crystal  case  functional  remark  result
InGaZnO4 (amorphous, quench rate = 270 K/ps)  O atom (bonded to 2 In and 2 Ga; to 1 In and 2 Ga without the defect; 2.90 Å from the defect) at interstitial H (charge -1; as H on metal; nearest metals Ga at 1.6 Å, Zn at 2.3 Å, Zn at 2.5 Å, In at 3.1 Å and Ga at 3.1 Å)  r2SCAN  such values missed their lab check; a learned potential made the glass; usually not the lowest form at this charge  C_Q(¹⁷O) 3.97 MHz; asymmetry ηQ of the quadrupole coupling tensor 0.28
amorphous In-Ga oxide (In:Ga = 2:1)  O atom (bonded to 2 In and 1 Ga; 3.06 Å from the defect) at an O vacancy holding one H (charge +1; as H on metal; the missing O was bonded to 2 In and 1 Ga; nearest metals In at 1.9 Å, In at 2.1 Å, Ga at 2.6 Å, Ga at 3.1 Å and Ga at 3.3 Å)  LAK on r²SCAN geometries  such values missed their lab check; a learned potential made the glass  C_Q(¹⁷O) 5.74 MHz
amorphous 4:2:3 indium-gallium-zinc oxide  O atom (bonded to 1 In, 2 Ga and 1 Zn; 2.91 Å from the defect) at interstitial H (charge +1; as a hydroxyl; nearest metals Ga at 2.4 Å, Zn at 2.5 Å, In at 2.5 Å, Zn at 2.7 Å and In at 2.7 Å)  LAK on r²SCAN geometries  such values missed their lab check; a learned potential made the glass; the sign means little, as η is near 1  C_Q(¹⁷O) 2.21 MHz